DFT results

PbMg$_3$Se$_4$ (space group Pm$\bar{3}$m, No. 221) | r2SCAN+rVV10 | volume 23.0 A^3/atom
CdCl (space group P21/m) | r2SCAN+rVV10 | volume 27.2 A^3/atom
Y$_3$ScO$_6$ (space group Ia$\bar{3}$, No. 206) | r²SCAN | volume 14.2 A^3/atom
Cr3GeC (space group Cmcm) | PBEsol | volume 10.9 A^3/atom
Lu$_2$TcAg (space group P4/mmm, No. 123) | r²SCAN | volume 20.4 A^3/atom
Cs$_6$HgTe$_4$ (space group P6$_3$mc, No. 186) | r2SCAN+rVV10 | volume 48.7 A^3/atom
Tl$_2$Pb$_2$O$_3$ (space group I2$_1$3, No. 199) | r²SCAN | volume 28.3 A^3/atom
PdSeS (space group P2$_1$/c, No. 14) | r2SCAN+rVV10 | volume 20.6 A^3/atom
LiMgAs (space group P4/nmm, No. 129) | r²SCAN | volume 20.4 A^3/atom
Rb3Ga5Al4 (space group I-4m2) | r²SCAN | volume 25.3 A^3/atom
Ca2MgP2 (space group Cmc21) | r2SCAN+rVV10 | volume 23.3 A^3/atom
GeIr$_2$Se$_2$S (space group Pc, No. 7) | r2SCAN+rVV10 | volume 17.7 A^3/atom
Li3Th2AgSi4 (space group C222) | r²SCAN | volume 18.6 A^3/atom
RbIrPbH6 (space group P3m1) | r²SCAN | volume 14.3 A^3/atom
CsBaSb (space group P63/mmc) | r2SCAN+rVV10 | volume 41.3 A^3/atom
Ba$_3$NbAs$_3$O (space group Pnma, No. 62) | r2SCAN+rVV10 | volume 31.6 A^3/atom